Simulation summary

According to rev-vdW-DF2, CHCHCHCHCH/δ-Ni2Si(100) (Ni-terminated, axes b < a < c) has a shortest bond from adsorbate C to surface Ni of 1.92 Å and a longest C-C bond length within the adsorbate of 1.48 Å.

According to rev-vdW-DF2, CHCHN/NiAl(110) with mixed Al/Ni termination has a shortest bond from adsorbate C to surface Ni of 1.99 Å, a shortest bond from adsorbate C to surface Al of 2.28 Å, a shortest bond from adsorbate N to surface Al of 1.91 Å, a shortest bond from adsorbate N to surface Ni of 2.07 Å, a longest C-H bond length within the adsorbate of 1.11 Å and a C-C bond length within the adsorbate of 1.43 Å.

At the r2SCAN+rVV10 level, Mo(CO)6 adsorbed on bare Ni(111) (coverage 1.20 per nm², intact) (remark: at best metastable, as a reacted form is lower in r2SCAN+rVV10) shows a shortest bond from adsorbate C to surface Ni of 1.80 Å, a shortest bond from adsorbate O to surface Ni of 2.15 Å, a largest change in Mo-C bond length on adsorption of 0.202 Å and a largest change in C-O bond length on adsorption of 0.061 Å.

At the rev-vdW-DF2 level, acac adsorbed on Ni/Si-terminated NiSi(010) (axes b < a < c) (acac: acetylacetonate) shows a shortest bond from adsorbate C to surface Ni of 2.18 Å, a shortest bond from adsorbate C to surface Si of 1.99 Å, a shortest bond from adsorbate O to surface Si of 1.68 Å, a longest C-C bond length within the adsorbate of 1.53 Å and a longest C-O bond length within the adsorbate of 1.45 Å.